Computed values

Bi<sub>2</sub>MgEu (space group I4/mmm) was studied in SevenNet-0 (machine-learned potential), where its V/N equals 30.7 A^3/atom. Within PBEsol+SOC, RhTaBaO<sub>6</sub> (space group P312) is found to have a highest spin magnetic moment among all atomic sites of 1.017 μ_B and a maximum magnitude of the site-projected orbital moment of 0.036 μ_B. Within MACE-MPA-0 (machine-learned potential), Hf2TlN (space group R3m) is found to have an E<sub>form</sub> of -0.92 eV atom⁻¹. AlAuSe<sub>2</sub> (space group R3m) was studied in PBEsol, where its V/N equals 24.8 A^3/atom. GeGaF<sub>5</sub> (space group C2/c) was studied in PBEsol, where its ρ equals 4.126 g/cm3, its ⟨d<sub>NN</sub>⟩ equals 1.905 Å, its a-axis lattice constant equals 7.752 Å, its unit-cell edge length b equals 7.051 Å, its cell length c equals 7.270 Å and its lattice parameter β (conventional cell) equals 105.9 °. Within TM, VZr<sub>3</sub>Si<sub>4</sub>C<sub>8</sub> (space group P1) is found to have a density of states within about 0.4 eV of the Fermi energy of 0.212 states/eV per atom. CuK<sub>4</sub>RbSb<sub>2</sub> (space group R-3m) was studied in PBEsol (remark: without LO-TO splitting), where its highest optical phonon frequency at Γ equals 246 cm⁻¹. In<sub>3</sub>ZnAsSe<sub>4</sub> (space group P1) was studied in HSE06, where its theoretical direct band gap equals 1.690 eV. IrTlS<sub>2</sub> (space group P6<sub>3</sub>/mmc) was studied in HSE06, where its theoretical band gap equals 0.54 eV. Within TM, Zn<sub>3</sub>Cu<sub>2</sub>Mn<sub>3</sub> (space group Immm) is found to have a magnetic moment of 1.31 μB/atom. Ga<sub>3</sub>In<sub>5</sub>Se<sub>7</sub>S (space group P3m1) (at 0.5 GPa) was studied in HSE06+D3, where its theoretical band gap equals 1.30 eV. Within PBEsol, AlCoRuTa (space group Pmmm) is found to have a polycrystalline Poisson's ratio ν (Hill average) of 0.320, a polycrystalline longitudinal sound velocity of 5.621 km/s, a polycrystalline shear wave velocity of 2.889 km/s and a θ<sub>D</sub>^el of 403.1 K. Zn<sub>2</sub>AuCdY<sub>4</sub> (space group Pmm2) was studied in r2SCAN, where its a-axis lattice constant equals 3.625 Å, its unit-cell edge length b equals 5.103 Å, its cell length c equals 10.18 Å, its ρ equals 7.017 g/cm3, its ⟨d<sub>NN</sub>⟩ equals 3.084 Å and its minimum distance from Au to its nearest neighbors equals 3.103 Å. Within r2SCAN, Ta5Nb3 (space group P4/mmm) (+1.5% biaxial strain in the (001) plane, other dimensions held) (remark: doubtful) is found to have a total energy per atom referenced to zero strain of 10.41 meV/atom. Within PET-OMat-S (machine-learned potential), Ni<sub>5</sub>Co<sub>6</sub>Ir (space group Cmmm) is found to have a modulus of rigidity (Hill average) of 96.95 GPa, a Young's modulus (Voigt–Reuss–Hill average) of 247.5 GPa, a polycrystalline Poisson's ratio ν (Hill average) of 0.276, a polycrystalline longitudinal sound velocity of 5.502 km/s, a polycrystalline shear wave velocity of 3.059 km/s and a θ<sub>D</sub>^el of 453.2 K. Within r2SCAN, Cd<sub>2</sub>Zn<sub>2</sub>SSe<sub>3</sub> (space group P-42<sub>1</sub>m) (on the lattice of Mg2Zn2SSe3) is found to have an optical transition energy (median) of 6.021 eV.